Computed values

| Compound | Space group | Case | Functional | Remark | Result |
|---|---|---|---|---|---|
| half-Heusler TmAuSn | - | Zr-for-Tm substitution (ZrTm), on 1 of 8 sublattice sites | HSE06 | - | density of electronic states g(E) within roughly 0.4 eV on either side of the Fermi level 0.557 states/eV per atom; electron spin polarization in an energy window around E_F -78.21 %; total spin moment m_s of the cell 13.54 μ_B; maximum site-projected spin moment 2.006 μ_B |
| Hf₃TiBi₄ | Pmmn | 2D slab, 2-layer | HSE06+D3(BJ) | doubtful | density of electronic states g(E) within roughly 0.2 eV on either side of the Fermi level 0.430 states/eV per atom |